Simulation summary

TiReFeCo (P4mm) / DFT (PBEsol) / average DOS within approximately ±0.2 eV of the Fermi level: 1.256 states/eV per atom / mean Fermi velocity ⟨vF⟩: 1.889 10⁵ m/s / spin polarization near the Fermi level: -26.36 % / largest atomic spin magnetic moment: 1.620 μ_B
GaAlNAs (P3m1), (0001) in-plane biaxial strain of +0.8% / DFT (PBE) / average DOS within approximately ±0.2 eV of the Fermi level: 0.100 states/eV per atom
KIn₂CP (P4mm) / PBEsol+SOC (remark: doubtful) / average DOS within approximately ±0.2 eV of the Fermi level: 0.175 states/eV per atom
CoPtSi2 (P21), +0.75% biaxial strain in the (010) plane / DFT (PBEsol) / average DOS within approximately ±0.2 eV of the Fermi level: 0.400 states/eV per atom / energy difference ΔE with respect to the unstrained lattice: 0.776 meV per atom / mean in-plane normal stress in the tension-positive convention: 1.385 GPa
TaMo₂CrN₄ (P3m1), P = 3 GPa / DFT (PBEsol) (remark: doubtful) / average DOS within approximately ±0.2 eV of the Fermi level: 0.392 states/eV per atom
NiAgCu₂ (P4mm) / DFT (PBE) (remark: doubtful) / average DOS within approximately ±0.2 eV of the Fermi level: 0.570 states/eV per atom
NbMoCSi (P3m1), in the unit cell of WMoCSi / DFT (PBEsol) / average DOS within approximately ±0.2 eV of the Fermi level: 0.708 states/eV per atom / mean Fermi velocity ⟨vF⟩: 2.714 10⁵ m/s / free-carrier plasma energy averaged over all directions: 3.730 eV / basal-plane Drude plasma energy ħω_p: 3.642 eV / c-axis unscreened plasma energy: 3.901 eV / ρ0λ averaged over transport directions: 10.76 10⁻¹⁶ Ω m²
NbCu (P4/mmm) / r2SCAN meta-GGA / average DOS within approximately ±0.2 eV of the Fermi level: 0.802 states/eV per atom / mean Fermi velocity ⟨vF⟩: 5.542 10⁵ m/s / G_Hill: 54.46 GPa / aggregate Young's modulus Y (VRH): 147.9 GPa / C11: 238.0 GPa / C12: 143.7 GPa
delta-WN (P-6m2), +1.6% uniaxial strain along [1-100], other dimensions held / DFT (PBEsol) / average DOS within approximately ±0.2 eV of the Fermi level: 0.527 states/eV per atom / mean Fermi velocity ⟨vF⟩: 6.893 10⁵ m/s
ordered Zr₀.₅Ti₀.₅N (R3̄m) / LAK / average DOS within approximately ±0.2 eV of the Fermi level: 0.365 states/eV per atom
nickel (Fm3̄m) / r2SCAN meta-GGA / average DOS within approximately ±0.2 eV of the Fermi level: 1.264 states/eV per atom / mean Fermi velocity ⟨vF⟩: 3.461 10⁵ m/s / spin polarization near the Fermi level: -77.61 % / largest atomic spin magnetic moment: 0.759 μ_B; vs observed: ordered moment 0.6 μB (fcc, for Ni, 0 K, neutron diffraction)
ScZr₂C₃ (I4/mmm), +4.5% biaxial strain in (110), no Poisson relaxation / DFT-LDA / average DOS within approximately ±0.2 eV of the Fermi level: 0.354 states/eV per atom / energy difference ΔE with respect to the unstrained lattice: 73.65 meV per atom / mean in-plane normal stress in the tension-positive convention: 19.40 GPa